Calculations on the gas-phase dissociative ionization e⁻ + GeMe(vinyl) → GeMe⁺ + C2H3 + 2 e⁻ with B2GP-PLYP-D3(BJ)//ωB97X-D3(BJ) (remark: not checked against measurements) yield a thermochemical threshold energy at 0 K of 10.18 eV.
Calculations on the gas-phase ion-pair formation e⁻ + MoO2Cl(NEtMe) → MoO2Cl⁻ + NEtMe⁺ (rearranged) + e⁻ with PBE0-D3(BJ)//ωB97X-D3(BJ) (remark: not checked against measurements; a ground state's spin is unsure) yield a thermochemical threshold energy at 0 K of 6.41 eV.
Calculations on the gas-phase dissociative ionization e⁻ + SiCpMe → SiMe⁺ + Cp + 2 e⁻ with ωB97M-V//ωB97X-D3(BJ) (remark: not checked against measurements) yield a thermochemical threshold energy at 0 K of 9.85 eV.
Calculations on the ionizing electron–ZrCl4(CO) collision in the gas phase that yields the ZrCl4 cation, a neutral CO fragment and 2 free electrons with B2GP-PLYP-D3(BJ)//ωB97X-D3(BJ) (remark: not checked against measurements) yield a thermochemical threshold energy at 0 K of 11.58 eV.